Calculated properties

Compound	Theory	Remark	Result
amorphous GeSbSe (atomic ratio Ge:Sb:Se = 47:15:38)	r2SCAN+rVV10	a learned potential made the glass	material density 5.062 g/cm3; Young's modulus E 36.0 GPa; average CN 3.14; average bond length 2.537 Å; energy of formation ΔEf -0.0444 eV/atom
amorphous Ta26.7Sr3.3O70	r2SCAN with HSE06's shift	a learned potential made the glass	calculated optical band gap (Tauc) 4.71 eV; real part of the refractive index at 633 nm 2.076
amorphous SiN1.083 (density 2.982 g/cm³)	r2SCAN+rVV10	a learned potential made the glass	Young's modulus E 248 GPa; average CN 3.50; average bond length 1.814 Å; energy of formation ΔEf -0.911 eV/atom; hydrostatic pressure P -1.7 GPa
amorphous AsSbSe (atomic ratio As:Sb:Se = 40:23:37)	r2SCAN with HSE06's shift	a learned potential made the glass; this method failed a lab check: Tauc gap, between like materials	calculated optical band gap (Tauc) 0.958 eV
amorphous Bi–Zr–O (18.6 at.% Bi, 17.9 at.% Zr and 63.6 at.% O)	r2SCAN with HSE06's shift	a learned potential made the glass	calculated optical band gap (Tauc) 3.55 eV; real part of the refractive index at 633 nm 2.262
amorphous GeSbTeSe (atomic ratio Ge:Sb:Te:Se = 42:23:28:7)	r2SCAN+rVV10	a learned potential made the glass	material density 5.549 g/cm3; Young's modulus E 34.2 GPa; average CN 3.13; average bond length 2.666 Å; energy of formation ΔEf 0.0653 eV/atom
amorphous GeSbTe (atomic ratio Ge:Sb:Te = 31:15:54)	r2SCAN with HSE06's shift	a learned potential made the glass	real part of the refractive index at 1550 nm 4.696
amorphous Fe76B16Ta8	r2SCAN	a learned potential made the glass	material density 8.611 g/cm3; average CN 12.3; average bond length 2.533 Å; energy of formation ΔEf 0.0549 eV/atom
amorphous Al–Si–Ti–B–O (11.3 at.% Al, 9.1 at.% Si, 9.1 at.% Ti, 6.9 at.% B and 63.6 at.% O)	r2SCAN	a learned potential made the glass	zero-frequency dielectric constant 8.19
amorphous Si31.4P1.7O66.9	r2SCAN with HSE06's shift	a learned potential made the glass	calculated optical band gap (Tauc) 7.59 eV; real part of the refractive index at 633 nm 1.464
amorphous Ta24Ti5.3O70.7	r2SCAN+rVV10	a learned potential made the glass	material density 6.946 g/cm3; Young's modulus E 88.3 GPa; average cation CN 5.62; average bond length 1.948 Å; energy of formation ΔEf -3.06 eV/atom
amorphous Si–Na–P–Al–O (18.3 at.% Si, 8.4 at.% Na, 7.7 at.% P, 2.2 at.% Al and 63.4 at.% O)	r2SCAN	a learned potential made the glass	zero-frequency dielectric constant 4.99
amorphous AgAsS (atomic ratio Ag:As:S = 5:37:58)	r2SCAN with HSE06's shift	a learned potential made the glass	real part of the refractive index at 1550 nm 2.654
amorphous Sc–Hf–Zr–O–N (13.6 at.% Sc, 12.9 at.% Hf, 10.3 at.% Zr, 55.6 at.% O and 7.6 at.% N)	r2SCAN+rVV10	a learned potential made the glass	material density 6.528 g/cm3; Young's modulus E 155 GPa; average cation CN 6.09; average bond length 2.124 Å; energy of formation ΔEf -3.48 eV/atom
amorphous Si–Ca–Zr–B–O–N (21.3 at.% Si, 7.9 at.% Ca, 6.3 at.% Zr, 3.9 at.% B, 43.6 at.% O and 17 at.% N)	r2SCAN+rVV10	a learned potential made the glass	average bond length 1.953 Å; energy of formation ΔEf -2.56 eV/atom
amorphous CoB (atomic ratio Co:B = 89:11)	r2SCAN	a learned potential made the glass	material density 8.647 g/cm3; average CN 12.3; average bond length 2.438 Å; energy of formation ΔEf 0.0796 eV/atom
amorphous As6Se74S20	r2SCAN+rVV10	a learned potential made the glass	material density 3.810 g/cm3; Young's modulus E 10.9 GPa; average CN 2.06; average bond length 2.313 Å; energy of formation ΔEf 0.0817 eV/atom
amorphous SiSe (atomic ratio Si:Se = 29:71)	r2SCAN	a learned potential made the glass	zero-frequency dielectric constant 5.98
amorphous Si–B–Ti–O (17.4 at.% Si, 8.7 at.% B, 8.7 at.% Ti and 65.2 at.% O)	r2SCAN with HSE06's shift	a learned potential made the glass	calculated optical band gap (Tauc) 4.81 eV; real part of the refractive index at 633 nm 1.635
amorphous Ca–Si–O (20 at.% Ca, 20 at.% Si and 60 at.% O)	r2SCAN with HSE06's shift	a learned potential made the glass	calculated optical band gap (Tauc) 6.25 eV; real part of the refractive index at 633 nm 1.640
amorphous Al80Mg14Sr6 oxide	r2SCAN+rVV10	a learned potential made the glass	material density 3.199 g/cm3; Young's modulus E 137 GPa; average cation CN 4.66; average bond length 1.909 Å; energy of formation ΔEf -3.20 eV/atom
amorphous GeSiSbS (atomic ratio Ge:Si:Sb:S = 19:14:24:43)	a learned potential	-	mass density ρm 3.485 g/cm3; number density 34.55 atoms/nm³; mean coordination number (MCN) 2.967
amorphous Y–Ta–Ti–Al–O (10.4 at.% Y, 9 at.% Ta, 9 at.% Ti, 6.2 at.% Al and 65.4 at.% O)	r2SCAN+rVV10	a learned potential made the glass	material density 5.647 g/cm3; Young's modulus E 118 GPa; average cation CN 5.92; average bond length 2.075 Å; energy of formation ΔEf -3.39 eV/atom
amorphous SiCO (atomic ratio Si:C:O = 16:74:10, density 2.213 g/cm³)	r2SCAN+rVV10	a learned potential made the glass	Young's modulus E 197 GPa; average CN 3.15; average bond length 1.589 Å; energy of formation ΔEf 0.0417 eV/atom; hydrostatic pressure P -1.2 GPa